Computed values

TaNb5Ga2N2 (space group Amm2) was studied in PBEsol, where its D(E) averaged from about 0.4 eV below to about 0.4 eV above E_F equals 0.469 states/eV per atom, its G_VRH equals 103.3 GPa, its E_VRH equals 268.7 GPa, its highest zone-center phonon frequency of the computed cell equals 608.3 cm^-1, its ΔH_mix relative to Ta3GaN (Cmcm) and Nb3GaN (Cmcm) equals -2.933 meV per atom and its Hill-averaged Poisson ratio equals 0.301.
A neutral Ni vacancy (next to 2 Mn, 4 Ni and 6 Pt) in MnPt4Ni5 (space group P4/m) (30-atom cell) was studied in optPBE-vdW, where its D(E) averaged from about 0.4 eV below to about 0.4 eV above E_F equals 1.390 states/eV per atom, its spin polarization ratio near the Fermi energy equals -10.37 %, its total magnetization of the cell equals 19.89 μB and its maximum site-projected spin moment equals 3.362 μB.